Simulation summary

r²SCAN ΔSCF on r²SCAN+rVV10 geometries predicts that an I atom (bonded to Si, and to Ta of the surface; one of 2 alike) of intact adsorbed SiH2I2 on adsorbate-free cubic-phase TaN(100) with structural distortion (coverage 0.65 per nm²) (remark: its lab check passed, but had no case like this; the thin slab distorts; the surface is metastable, as it has a lower form; the slab is probably too thin, so it may be 0.4 eV off; at best metastable, as a reacted form is lower) has a core-level I 3d5/2 binding energy (from the Fermi level, calibrated to one measured line) of 620.40 eV.
r²SCAN ΔSCF on r²SCAN+rVV10 geometries gives an I atom (in I3Ti; bonded to Ti) of reacted TiI4 (split into I3Ti (on Hf and O) and I (on Hf)) on clean m-HfO₂(-111) (coverage 0.76 per nm²) (remark: its lab check passed, but had no case like this; other products may be lower) a core-level I 3d5/2 binding energy (from the vacuum level of the adsorbate-free surface, calibrated to one measured line) of 624.13 eV.